Relaxed structures from a DFT study of the gas-phase protolysis InF3 + (CH3)2NNH2 → In(CH3N(CH3)NH)F2 + HF

They can include metastable forms and fragments. Learned potentials proposed many of the starting structures.

A free molecule (2 C, 2 F, 7 H, 1 In and 2 N atoms, singlet), relaxed in ωB97X-D3(BJ):
14
pbc="F F F"
In 1.167 1.451 -0.913
C -0.174 -0.339 1.494
H 0.921 -0.264 1.267
H -0.437 0.471 2.189
H -0.36 -1.304 1.987
N -0.957 -0.227 0.28
C -0.678 -1.304 -0.649
H -1.337 -1.214 -1.522
H -0.85 -2.273 -0.161
H 0.383 -1.277 -0.997
N -0.752 0.996 -0.377
H -1.21 1.739 0.135
F 2.6 0.252 -1.455
F 1.683 3.293 -1.278

The reactants' complex (2 C, 3 F, 8 H, 1 In and 2 N atoms, singlet), relaxed in ωB97X-D3(BJ):
16
pbc="F F F"
In 0.069 1.37 -1.46
F -1.464 1.116 -2.63
F 0.006 2.916 -0.262
F 1.859 0.795 -2.037
C -1.428 -0.532 0.423
H -1.974 -0.795 -0.492
H -1.868 0.368 0.874
H -1.486 -1.367 1.143
N -0.024 -0.254 0.074
C 0.761 0.166 1.253
H 0.749 -0.629 2.019
H 1.795 0.361 0.937
H 0.336 1.092 1.662
N 0.525 -1.404 -0.577
H 0.769 -2.098 0.127
H 1.375 -1.107 -1.055
